Simulation summary

| Formula | Case | Theory | Remark | Result |
|---|---|---|---|---|
| reaction SiH2Cl2* → SiH2Cl* + Cl* on Si-terminated IrSi(011) (axes b < a < c) precovered with 2.5 CH2CHCH2 per nm² | 1.57 nm² cell | optB88-vdW//rev-vdW-DF2 | not checked against measurements | reaction energy with each species adsorbed separately -1.53 eV |
| clean Ge(001)-(2×1) | reaction Bi (second layer) + Ge (top layer) → Bi (top layer) + Ge (second layer) (direct exchange between the top two layers; the two bonded atoms swap places directly, with no adatom or vacancy to help), 2.56 nm² cell | HSE06-D3(BJ)//r²SCAN+rVV10 | not checked against measurements | reaction energy (ΔE_rxn) -0.96 eV |